Calculated properties

NaPSeTe [P3m1, #156] by PBEsol → ρ 3.495 g/cm^3, mean NN distance 2.565 Å, unit-cell parameter a 4.451 Å, lattice parameter c 7.215 Å, average P-site bond length (4 nearest neighbors) 2.556 Å
δ-WN [P-6m2] by PBE → ρ 15.83 g/cm^3, mean NN distance 2.205 Å, unit-cell parameter a 2.871 Å, lattice parameter c 2.908 Å, average W-site bond length (6 nearest neighbors) 2.205 Å [experiment: density 15940 kg/m³ (hexagonal), a = 2.893, c = 2.826 Å (simple hexagonal, 298 K)]
Hg₇CdS₆Te₂ [P3m1, #156] by PBEsol → ρ 7.406 g/cm^3, mean NN distance 2.573 Å, unit-cell parameter a 4.258 Å, lattice parameter c 28.04 Å, average Hg-site bond length (4 nearest neighbors) 2.630 Å
InTl3C3 [P-6m2] by PBEsol → ρ 9.333 g/cm^3, unit-cell parameter a 3.870 Å, lattice parameter c 10.48 Å, average distance from the Tl site to its first coordination shell 2.336 Å
NaCl-type lithium bromide by r2SCAN → ρ 3.550 g/cm^3, mean NN distance 2.728 Å, unit-cell parameter a 5.457 Å, average Li-site bond length (6 nearest neighbors) 2.728 Å [experiment: density 3.464 g/cm³ (NaCl structure), a = 5.501 Å (298 K)]
NiCoSi [Amm2, #38] by PBEsol → ρ 7.404 g/cm^3, mean NN distance 2.261 Å, unit-cell parameter a 3.267 Å, lattice constant b 10.13 Å, lattice parameter c 5.926 Å, average distance from the Co site to its first coordination shell 2.460 Å
AlTaTiC [P6₃mc, #186] by PBE → ρ 7.845 g/cm^3, mean NN distance 2.318 Å, unit-cell parameter a 3.071 Å, lattice parameter c 13.88 Å, average Ta-site bond length (3 nearest neighbors) 2.182 Å
PbSnSeTe [Pm, #6] by r2SCAN+rVV10 → ρ 7.086 g/cm^3, mean NN distance 2.961 Å, unit-cell parameter a 4.502 Å, lattice constant b 4.414 Å, lattice parameter c 12.56 Å, lattice parameter β (conventional cell) 91.11 degrees
CSiO₄ [P6̄m2, #187] by r2SCAN → ρ 2.174 g/cm^3, mean NN distance 1.420 Å, unit-cell parameter a 4.825 Å, lattice parameter c 7.887 Å, average C-site bond length (4 nearest neighbors) 1.362 Å
SbGaAs₂ [P4̄m2, #115] by PBE → ρ 4.893 g/cm^3, mean NN distance 2.597 Å, unit-cell parameter a 4.193 Å, lattice parameter c 6.588 Å, average Sb-site bond length (4 nearest neighbors) 2.825 Å
Ga₆CuCo [P6̄m2, #187] by PBEsol → ρ 7.372 g/cm^3, mean NN distance 2.504 Å, unit-cell parameter a 4.196 Å, lattice parameter c 7.988 Å, average Co-site bond length (11 nearest neighbors) 2.628 Å
WSi [P6̄m2, #187] by PBE → ρ 11.68 g/cm^3, mean NN distance 2.527 Å, unit-cell parameter a 3.147 Å, lattice parameter c 3.514 Å, average Si-site bond length (6 nearest neighbors) 2.527 Å
WTaSe3Te [P3m1] by PBE+D3(BJ) → ρ 9.352 g/cm^3, mean NN distance 2.598 Å, unit-cell parameter a 3.407 Å, lattice parameter c 12.88 Å, average Ta-site bond length (6 nearest neighbors) 2.591 Å
CuAu [P6₃/mmc, #194] by PBEsol → ρ 12.94 g/cm^3, mean NN distance 2.564 Å, unit-cell parameter a 3.751 Å, lattice parameter c 5.488 Å, average Cu-site bond length (6 nearest neighbors) 2.564 Å [experiment: CuAu (tetra-auricupride, P4/mmm): density 15.03 g/cm³]
AgYOS [Pmm2] by PBEsol → ρ 5.688 g/cm^3, mean NN distance 2.287 Å, unit-cell parameter a 4.046 Å, lattice constant b 4.376 Å, lattice parameter c 4.037 Å, average Ag-site bond length (4 nearest neighbors) 2.383 Å
Ti₄Cu₃O₁₂ [Im3̄, #204] by r2SCAN → ρ 4.853 g/cm^3, mean NN distance 1.891 Å, unit-cell parameter a 7.324 Å, average Ti-site bond length (6 nearest neighbors) 1.967 Å
NbHf₅C₃N₃ [P3m1, #156] by PBE → ρ 12.33 g/cm^3, mean NN distance 2.275 Å, unit-cell parameter a 3.233 Å, lattice parameter c 15.82 Å, average Hf-site bond length (6 nearest neighbors) 2.289 Å
ReWS₆ [P4/m, #83] by PBEsol → ρ 5.759 g/cm^3, mean NN distance 2.215 Å, unit-cell parameter a 5.956 Å, lattice parameter c 4.571 Å, average W-site bond length (6 nearest neighbors) 2.325 Å
Mn2RhPd [P4/mmm] by PBE (remark: not the ground state) → ρ 9.040 g/cm^3, mean NN distance 2.658 Å, unit-cell parameter a 3.095 Å, lattice parameter c 6.123 Å, average Rh-site bond length (8 nearest neighbors) 2.645 Å
Bi4NO4I [C2/m] by PBEsol → ρ 9.357 g/cm^3, mean NN distance 2.331 Å, unit-cell parameter a 12.07 Å, lattice constant b 3.634 Å, lattice parameter c 8.601 Å, lattice parameter β (conventional cell) 101.7 degrees
Hf₃O₈ [Cmmm, #65] by PBE → ρ 7.108 g/cm^3, mean NN distance 2.072 Å, unit-cell parameter a 6.723 Å, lattice parameter c 4.115 Å, average distance from the Hf site to its first coordination shell 2.124 Å
TaAsO [C2/m, #12] by PBEsol → ρ 7.493 g/cm^3, mean NN distance 2.099 Å, unit-cell parameter a 18.61 Å, lattice constant b 3.796 Å, lattice parameter c 7.377 Å, lattice parameter β (conventional cell) 112.3 degrees
LuGaO₃ [P6₃/mmc, #194] by PBEsol → ρ 7.564 g/cm^3, mean NN distance 2.102 Å, unit-cell parameter a 3.448 Å, lattice parameter c 12.48 Å, average Ga-site bond length (6 nearest neighbors) 2.177 Å [experiment: LuGaO3 (phase not stated): density 8.8 g/cm³]
Si3GeO8 [P2] by PBEsol → ρ 4.905 g/cm^3, mean NN distance 1.773 Å, unit-cell parameter a 4.137 Å, lattice constant b 5.110 Å, lattice parameter c 4.563 Å, lattice parameter β (conventional cell) 90.69 degrees
NbSi₃C₄ [P3m1, #156] by PBE → ρ 4.082 g/cm^3, mean NN distance 1.928 Å, unit-cell parameter a 3.148 Å, lattice parameter c 10.67 Å, average Nb-site bond length (4 nearest neighbors) 2.079 Å
SnGe₆C [Pm, #6] by PBE → ρ 5.299 g/cm^3, mean NN distance 2.294 Å, unit-cell parameter a 6.851 Å, lattice constant b 3.946 Å, lattice parameter c 6.979 Å, lattice parameter β (conventional cell) 109.8 degrees
Cd₂SeTe [R3m, #160] by PBEsol → ρ 5.802 g/cm^3, mean NN distance 2.673 Å, unit-cell parameter a 4.436 Å, lattice parameter c 21.73 Å, average Cd-site bond length (4 nearest neighbors) 2.719 Å
ZrLa₂PbO₆ [I4̄2m, #121] by PBEsol → ρ 6.850 g/cm^3, mean NN distance 2.262 Å, unit-cell parameter a 5.868 Å, lattice parameter c 9.465 Å, average La-site bond length (6 nearest neighbors) 2.354 Å
VNbC [P3m1, #156] by PBE → ρ 6.851 g/cm^3, mean NN distance 2.095 Å, unit-cell parameter a 3.027 Å, lattice parameter c 4.760 Å, average Nb-site bond length (3 nearest neighbors) 2.183 Å
WTa₂CN₂ [Pm, #6] by PBE → ρ 14.16 g/cm^3, mean NN distance 2.086 Å, unit-cell parameter a 5.184 Å, lattice constant b 2.898 Å, lattice parameter c 5.252 Å, lattice parameter β (conventional cell) 119.5 degrees
hexagonal close-packed yttrium by PBEsol → ρ 4.721 g/cm^3, mean NN distance 3.482 Å, unit-cell parameter a 3.593 Å, lattice parameter c 5.593 Å, average Y-site bond length (12 nearest neighbors) 3.538 Å [experiment: density 4.48 g/cm³, a = 3.65, c = 5.741 Å (hcp, 298 K)]
BaMgHfZrO6 [Pmmm] by PBEsol → ρ 6.273 g/cm^3, mean NN distance 2.226 Å, unit-cell parameter a 4.112 Å, lattice constant b 5.826 Å, lattice parameter c 5.827 Å, average Mg-site bond length (12 nearest neighbors) 2.894 Å